Calculated properties

Formula	System	Functional	Remark	Result
HCl/SiO2(0001) (α-quartz, 2.8 molecules nm⁻² adsorbed on the clean siloxane-bridged surface)	1.44 nm² supercell	r2SCAN+rVV10	a rebuilt layer, which a real surface needn't reach; from a provisional projection	average ICOHP per intact Si–O backbond prior to modification, for raised surface Si coordinated to 1 added Cl -9.12 eV; bond-averaged ICOHP after modification between a lifted surface Si bound to 1 added Cl and the O neighbours to which it is still back-bonded -8.83 eV
rearranged OH-terminated amorphous InGaZnO4 with 1.7 OH/nm² replaced by Br	1.16 nm² supercell	r2SCAN+rVV10	from a provisional projection; one patch of a glass that a learned potential made	baseline mean ICOHP per surviving In–O back bond, prior to modification, surface In that goes on to bond 1 added Br -3.20 eV; mean ICOHP of the intact In–O back bonds after modification, for surface In bonded to 1 added Br -3.12 eV
initially bare amorphous HfO2, after adsorbing 2.5 HBr per nm²	1.20 nm² cell	r2SCAN+rVV10	a rebuilt layer, which a real surface needn't reach; from a provisional projection; one patch of a glass that a learned potential made	baseline mean ICOHP per surviving Hf–O back bond, prior to modification, surface Hf that goes on to bond 1 added Br -5.28 eV; mean ICOHP of the intact Hf–O back bonds after modification, for surface Hf bonded to 1 added Br -4.69 eV
HF/MgO(100) (17.0 molecules nm⁻² adsorbed on the clean surface)	1.41 nm² supercell	r2SCAN+rVV10	a rebuilt layer, which a real surface needn't reach; from a provisional projection	baseline mean ICOHP per surviving Mg–O back bond, prior to modification, surface Mg that goes on to bond 1 added F -1.41 eV; mean ICOHP of the intact Mg–O back bonds after modification, for surface Mg bonded to 1 added F -1.39 eV